At the TASK on r2SCAN geometries level, Ge (Fd-3m) with Al on 1.56% of the Ge sites (6.8×10²⁰ cm⁻³) (periodic array of neutral dopants, at the undoped r2SCAN lattice, no spin-orbit coupling, conduction band edge taken at L) (remark: the same calculation in HSE06 missed its lab check; the band edge that is followed isn't the host's outermost in this method) shows a computed change in the band gap (undoped host with as many holes in jellium) of 0.008 eV. According to TASK on r2SCAN geometries, crystalline silicon (Fd-3m) with 9.2×10²⁰ cm⁻³ of boron impurities occupying 1.85% of the lattice sites (periodic charge-neutral doping, pristine r2SCAN lattice constants, SOC not included) (remark: the same calculation in HSE06 missed its lab check) has a computed change in the band gap (undoped host with as many holes in jellium) of 0.020 eV, an optical effective mass (undoped host with as many holes in jellium) of 0.339 m_e and a unscreened plasma energy (undoped host with as many holes in jellium) of 1.93 eV. At the TASK on r2SCAN geometries level, Si3Ge (P-4m2) with P on 2.08% of the Ge sites (2.5×10²⁰ cm⁻³) (ordered alloy, periodic array of neutral dopants, at the undoped r2SCAN lattice, no spin-orbit coupling) (remark: the same calculation in HSE06 missed its lab check) shows a computed change in the band gap (undoped host with as many electrons in jellium) of -0.010 eV. According to TASK on r2SCAN geometries, F-43m InAs containing 2.8×10²⁰ cm⁻³ of Cd_In defects (1.56% of In sites) (ordered doping with neutral centers, lattice parameters constrained to undoped r2SCAN+rVV10 values, excluding spin-orbit coupling) (remark: the same calculation in HSE06 missed its lab check) has a computed change in the band gap (undoped host with as many holes in jellium) of 0.006 eV, a rise of the absorption edge (undoped host with as many holes in jellium) of 0.251 eV, an optical effective mass (undoped host with as many holes in jellium) of 0.452 m_e and a unscreened plasma energy (undoped host with as many holes in jellium) of 0.920 eV. At the HSE06 on r2SCAN geometries level, Sb-doped 4H-SiC (P6₃mc, 1.3×10²¹ cm⁻³, 2.78% of Si sites substituted) (uncharged dopants in a regular array, each on a quasi-cubic site next to 4 carbon atoms, r2SCAN lattice as before doping, 3m symmetry at the dopant, SOC ignored) (remark: this method missed its lab check; another form is close in energy, and other methods may prefer it) shows a computed change in the band gap (undoped host with as many electrons in jellium) of -0.046 eV, an optical effective mass (undoped host with as many electrons in jellium) of 0.427 m_e and a unscreened plasma energy (undoped host with as many electrons in jellium) of 2.08 eV. According to TASK on r2SCAN geometries, β-phase Ga2O3 (C2/m) doped on O sites to H/(H + O) = 1.67 at.% (9.5×10²⁰ H atoms/cm³) (charge-neutral periodic doping, site bonded to 3 gallium atoms (1 tetrahedral), cell fixed to the undoped r2SCAN lattice, dopant site symmetry m, no spin-orbit interaction) (remark: the same calculation in HSE06 missed its lab check; another form is close in energy, and other methods may prefer it) has a computed change in the band gap (undoped host with as many electrons in jellium) of -0.034 eV, a rise of the absorption edge (undoped host with as many electrons in jellium) of 0.953 eV, an optical effective mass (undoped host with as many electrons in jellium) of 0.437 m_e and a unscreened plasma energy (undoped host with as many electrons in jellium) of 1.73 eV. At the LAK on r2SCAN geometries level, β-Ga2O3 (C2/m) with Zr on 8.33% of the Ga sites (3.2×10²¹ cm⁻³) (periodic array of neutral dopants, site beside 6 O, at the undoped r2SCAN lattice, no spin-orbit coupling) (remark: the same calculation in HSE06 missed its lab check) shows a computed change in the band gap (undoped host with as many electrons in jellium) of -0.023 eV, a rise of the absorption edge (undoped host with as many electrons in jellium) of 1.880 eV, an optical effective mass (undoped host with as many electrons in jellium) of 0.585 m_e and a unscreened plasma energy (undoped host with as many electrons in jellium) of 2.73 eV. According to LAK on r2SCAN geometries, the P42/mnm phase of SnO2 containing 1.7×10²¹ hydrogen atoms per cm³ in place of 3.12% of its oxygen atoms (periodic charge-neutral doping, pristine r2SCAN lattice constants, SOC not included) (remark: the same calculation in HSE06 missed its lab check) has a computed change in the band gap (undoped host with as many electrons in jellium) of -0.004 eV, a rise of the absorption edge (undoped host with as many electrons in jellium) of 1.777 eV, an optical effective mass (undoped host with as many electrons in jellium) of 0.453 m_e and a unscreened plasma energy (undoped host with as many electrons in jellium) of 2.29 eV. At the TASK on r2SCAN geometries level, niobium-doped R3m InGaZnO4 with a dopant concentration of 1.4×10²¹ cm⁻³ (11.1% of the zinc sites) (layered Ga/Zn ordering, periodically repeated neutral impurities, r2SCAN lattice of the pure host crystal, spin-orbit coupling not included) (remark: the same calculation in HSE06 missed its lab check) shows a computed change in the band gap (undoped host with as many electrons in jellium) of -0.034 eV, a rise of the absorption edge (undoped host with as many electrons in jellium) of 1.244 eV, an optical effective mass (undoped host with as many electrons in jellium) of 0.473 m_e and a unscreened plasma energy (undoped host with as many electrons in jellium) of 1.99 eV. According to DFT (r2SCAN), In2O3 (Ia-3) with W on 6.25% of the In sites (1.9×10²¹ cm⁻³) (periodic array of neutral dopants, site beside 6 O, at the undoped r2SCAN lattice, site symmetry 2, no spin-orbit coupling) (remark: the same calculation in HSE06 missed its lab check; another form is close in energy, and other methods may prefer it) has a computed change in the band gap (undoped host with as many electrons in jellium) of -0.041 eV, a rise of the absorption edge (undoped host with as many electrons in jellium) of 1.685 eV, an optical effective mass (undoped host with as many electrons in jellium) of 0.462 m_e and a unscreened plasma energy (undoped host with as many electrons in jellium) of 2.39 eV. At the LAK on r2SCAN geometries level, crystalline germanium (Fd-3m) doped to 1.4×10²¹ cm⁻³ with substitutional bismuth (3.12 atomic percent) (periodic dopants in charge state q = 0, undoped lattice parameters from r2SCAN, w/o SOC, CB edge taken as Ec(L)) (remark: the same calculation in HSE06 missed its lab check) shows a computed change in the band gap (undoped host with as many electrons in jellium) of -0.013 eV. At the DFT (r2SCAN) level, crystalline germanium (Fd-3m) with 8.1×10²⁰ cm⁻³ of arsenic impurities occupying 1.85% of the lattice sites (periodic dopants in charge state q = 0, undoped lattice parameters from r2SCAN, w/o SOC, CB edge taken as Ec(L)) (remark: the same calculation in HSE06 missed its lab check; the band edge that is followed isn't the host's outermost in this method) shows a computed change in the band gap (undoped host with as many electrons in jellium) of -0.008 eV. According to LAK on r2SCAN geometries, tantalum-doped P6₃mc ZnO with 2.08% substitution on the zinc sublattice (8.8×10²⁰ dopant atoms/cm³) (regular array of uncharged dopant atoms, r2SCAN-optimized cell of the undoped host, site point group 3m, spin-orbit effects omitted) (remark: the same calculation in HSE06 missed its lab check) has a computed change in the band gap (undoped host with as many electrons in jellium) of -0.006 eV, a rise of the absorption edge (undoped host with as many electrons in jellium) of 1.136 eV, an optical effective mass (undoped host with as many electrons in jellium) of 0.438 m_e and a unscreened plasma energy (undoped host with as many electrons in jellium) of 1.67 eV. At the DFT (r2SCAN) level, F-43m InP containing 7.3×10²⁰ cm⁻³ of C_P defects (3.7% of P sites) (ordered doping with neutral centers, lattice parameters constrained to undoped r2SCAN+rVV10 values, excluding spin-orbit coupling) (remark: the same calculation in HSE06 missed its lab check) shows a computed change in the band gap (undoped host with as many holes in jellium) of 0.014 eV, a rise of the absorption edge (undoped host with as many holes in jellium) of 0.373 eV, an optical effective mass (undoped host with as many holes in jellium) of 0.520 m_e and a unscreened plasma energy (undoped host with as many holes in jellium) of 1.39 eV. According to DFT (r2SCAN), F-43m SiGe containing 2.2×10²⁰ cm⁻³ of Al_Si defects (0.926% of Si sites) (chemically ordered alloy, periodic neutral impurities, r2SCAN lattice of the undoped host, spin-orbit coupling neglected) (remark: the same calculation in HSE06 missed its lab check) has a computed change in the band gap (undoped host with as many holes in jellium) of 0.005 eV, an optical effective mass (undoped host with as many holes in jellium) of 0.288 m_e and a unscreened plasma energy (undoped host with as many holes in jellium) of 1.02 eV. At the HSE06 on r2SCAN geometries level, InP (F-43m) with Si on 6.25% of the P sites (1.2×10²¹ cm⁻³) (periodic array of neutral dopants, at the undoped r2SCAN+rVV10 lattice, no spin-orbit coupling) (remark: this method missed its lab check) shows a computed change in the band gap (undoped host with as many holes in jellium) of -0.009 eV, a rise of the absorption edge (undoped host with as many holes in jellium) of 0.531 eV, an optical effective mass (undoped host with as many holes in jellium) of 0.523 m_e and a unscreened plasma energy (undoped host with as many holes in jellium) of 1.80 eV. According to HSE06 on r2SCAN+rVV10 geometries, MoSe2 (2H polytype, P63/mmc) containing 6.7×10²⁰ Ta atoms per cm³ on 4.17% of its Mo lattice sites (periodically doped bulk layered solid, neutral dopants, cell held at the pristine r2SCAN+rVV10 size and shape, no spin-orbit interaction) (remark: this method missed its lab check) has a computed change in the band gap (undoped host with as many holes in jellium) of -0.033 eV. According to DFT (r2SCAN), crystalline silicon (Fd-3m) doped to 1.5×10²¹ cm⁻³ with substitutional aluminum (3.12 atomic percent) (periodic charge-neutral doping, pristine r2SCAN lattice constants, SOC not included) (remark: the same calculation in HSE06 missed its lab check) has a computed change in the band gap (undoped host with as many holes in jellium) of 0.032 eV, an optical effective mass (undoped host with as many holes in jellium) of 0.396 m_e and a unscreened plasma energy (undoped host with as many holes in jellium) of 2.32 eV. At the TASK on r2SCAN geometries level, Al-doped 4H-SiC (P6₃mc, 1.56% of Si sites substituted, 7.6×10²⁰ cm⁻³) (neutral dopant in a periodic supercell, hexagonal site with 4 C neighbors, undoped r2SCAN lattice parameters, 3m site symmetry, without SOC) (remark: the same calculation in HSE06 missed its lab check; another form is close in energy, and other methods may prefer it) shows a computed change in the band gap (undoped host with as many holes in jellium) of 0.020 eV, an optical effective mass (undoped host with as many holes in jellium) of 1.05 m_e and a unscreened plasma energy (undoped host with as many holes in jellium) of 0.998 eV. According to HSE06 on r2SCAN geometries, crystalline silicon (Fd-3m) with 3.9×10²⁰ cm⁻³ of boron impurities occupying 0.781% of the lattice sites (periodic charge-neutral doping, pristine r2SCAN lattice constants, SOC not included) (remark: this method missed its lab check) has a computed change in the band gap (undoped host with as many holes in jellium) of -0.006 eV, an optical effective mass (undoped host with as many holes in jellium) of 0.348 m_e and a unscreened plasma energy (undoped host with as many holes in jellium) of 1.24 eV. At the DFT (r2SCAN) level, GaN (P63mc) with Te on 2.78% of the N sites (1.2×10²¹ cm⁻³) (periodic array of neutral dopants, at the undoped r2SCAN lattice, no spin-orbit coupling) (remark: the same calculation in HSE06 missed its lab check) shows a computed change in the band gap (undoped host with as many electrons in jellium) of -0.023 eV, a rise of the absorption edge (undoped host with as many electrons in jellium) of 1.509 eV, an optical effective mass (undoped host with as many electrons in jellium) of 0.462 m_e and a unscreened plasma energy (undoped host with as many electrons in jellium) of 1.91 eV. At the LAK on r2SCAN geometries level, antimony-doped R3m InGaZnO4 with a dopant concentration of 1.4×10²¹ cm⁻³ (11.1% of the zinc sites) (layered Ga/Zn ordering, periodically repeated neutral impurities, r2SCAN lattice of the pure host crystal, spin-orbit coupling not included) (remark: the same calculation in HSE06 missed its lab check) shows a computed change in the band gap (undoped host with as many electrons in jellium) of 0.017 eV, a rise of the absorption edge (undoped host with as many electrons in jellium) of 1.343 eV, an optical effective mass (undoped host with as many electrons in jellium) of 0.465 m_e and a unscreened plasma energy (undoped host with as many electrons in jellium) of 2.01 eV. According to DFT (r2SCAN), zirconium-doped R3m InGaZnO4 with a dopant concentration of 1.4×10²¹ cm⁻³ (11.1% of the zinc sites) (layered Ga/Zn ordering, periodically repeated neutral impurities, r2SCAN lattice of the pure host crystal, spin-orbit coupling not included) (remark: the same calculation in HSE06 missed its lab check) has a computed change in the band gap (undoped host with as many electrons in jellium) of -0.001 eV, a rise of the absorption edge (undoped host with as many electrons in jellium) of 1.893 eV, an optical effective mass (undoped host with as many electrons in jellium) of 0.633 m_e and a unscreened plasma energy (undoped host with as many electrons in jellium) of 2.44 eV. At the TASK on r2SCAN geometries level, F-43m InAs with [Ge_As] = 1.1×10²¹ cm⁻³ (6.25% of As sites) (ordered doping with neutral centers, lattice parameters constrained to undoped r2SCAN+rVV10 values, excluding spin-orbit coupling) (remark: the same calculation in HSE06 missed its lab check) shows a computed change in the band gap (undoped host with as many holes in jellium) of 0.024 eV, a rise of the absorption edge (undoped host with as many holes in jellium) of 0.596 eV, an optical effective mass (undoped host with as many holes in jellium) of 0.490 m_e and a unscreened plasma energy (undoped host with as many holes in jellium) of 1.77 eV. According to TASK on r2SCAN geometries, R3m-structured InGaZnO4 with 7.7×10²⁰ Nb atoms per cubic centimeter in place of 6.25% of its Ga atoms (Ga and Zn on separate crystal planes, periodically arranged neutral dopants, cell fixed to the undoped r2SCAN one, site point group m, spin-orbit interaction omitted) (remark: the same calculation in HSE06 missed its lab check; another form is close in energy, and other methods may prefer it) has a computed change in the band gap (undoped host with as many electrons in jellium) of -0.023 eV, a rise of the absorption edge (undoped host with as many electrons in jellium) of 0.906 eV, an optical effective mass (undoped host with as many electrons in jellium) of 0.399 m_e and a unscreened plasma energy (undoped host with as many electrons in jellium) of 1.63 eV. At the TASK on r2SCAN geometries level, zirconium-doped R3m InGaZnO4 with a dopant concentration of 3.1×10²¹ cm⁻³ (25% of the gallium sites) (layered Ga/Zn ordering, periodically repeated neutral impurities, r2SCAN lattice of the pure host crystal, spin-orbit coupling not included) (remark: the same calculation in HSE06 missed its lab check) shows a computed change in the band gap (undoped host with as many electrons in jellium) of -0.074 eV, a rise of the absorption edge (undoped host with as many electrons in jellium) of 1.866 eV, an optical effective mass (undoped host with as many electrons in jellium) of 0.649 m_e and a unscreened plasma energy (undoped host with as many electrons in jellium) of 2.55 eV. At the TASK on r2SCAN geometries level, F-43m InAs with [Be_In] = 1.1×10²¹ cm⁻³ (6.25% of In sites) (ordered doping with neutral centers, lattice parameters constrained to undoped r2SCAN+rVV10 values, excluding spin-orbit coupling) (remark: the same calculation in HSE06 missed its lab check) shows a computed change in the band gap (undoped host with as many holes in jellium) of 0.024 eV, a rise of the absorption edge (undoped host with as many holes in jellium) of 0.595 eV, an optical effective mass (undoped host with as many holes in jellium) of 0.490 m_e and a unscreened plasma energy (undoped host with as many holes in jellium) of 1.77 eV. At the HSE06 on r2SCAN geometries level, F-43m SiGe containing 8.7×10²⁰ cm⁻³ of P_Si defects (3.7% of Si sites) (chemically ordered alloy, periodic neutral impurities, r2SCAN lattice of the undoped host, spin-orbit coupling neglected) (remark: this method missed its lab check) shows a computed change in the band gap (undoped host with as many electrons in jellium) of -0.036 eV, an optical effective mass (undoped host with as many electrons in jellium) of 0.361 m_e and a unscreened plasma energy (undoped host with as many electrons in jellium) of 1.82 eV. At the DFT (r2SCAN) level, 3C-SiC:Bi (F-43m, [Bi] = 1.5×10²¹ cm⁻³, 3.12% of Si sites) (periodic charge-neutral doping, pristine r2SCAN lattice constants, SOC not included) (remark: the same calculation in HSE06 missed its lab check) shows a computed change in the band gap (undoped host with as many electrons in jellium) of -0.013 eV, an optical effective mass (undoped host with as many electrons in jellium) of 0.371 m_e and a unscreened plasma energy (undoped host with as many electrons in jellium) of 2.37 eV. At the HSE06 on r2SCAN geometries level, tin-doped R3m InGaZnO4 with a dopant concentration of 1.4×10²¹ cm⁻³ (11.1% of the gallium sites) (layered Ga/Zn ordering, periodically repeated neutral impurities, r2SCAN lattice of the pure host crystal, spin-orbit coupling not included) (remark: this method missed its lab check) shows a computed change in the band gap (undoped host with as many electrons in jellium) of -0.130 eV, a rise of the absorption edge (undoped host with as many electrons in jellium) of 1.257 eV, an optical effective mass (undoped host with as many electrons in jellium) of 0.443 m_e and a unscreened plasma energy (undoped host with as many electrons in jellium) of 2.06 eV. According to TASK on r2SCAN geometries, F-43m SiGe with [Sb_Ge] = 1.5×10²¹ cm⁻³ (6.25% of Ge sites) (chemically ordered alloy, periodic neutral impurities, r2SCAN lattice of the undoped host, spin-orbit coupling neglected) (remark: the same calculation in HSE06 missed its lab check) has a computed change in the band gap (undoped host with as many electrons in jellium) of -0.048 eV. According to HSE06 on r2SCAN geometries, crystalline silicon (Fd-3m) with 7.7×10²⁰ cm⁻³ of gallium impurities occupying 1.56% of the lattice sites (periodic charge-neutral doping, pristine r2SCAN lattice constants, SOC not included) (remark: this method missed its lab check) has a computed change in the band gap (undoped host with as many holes in jellium) of -0.007 eV, an optical effective mass (undoped host with as many holes in jellium) of 0.368 m_e and a unscreened plasma energy (undoped host with as many holes in jellium) of 1.70 eV.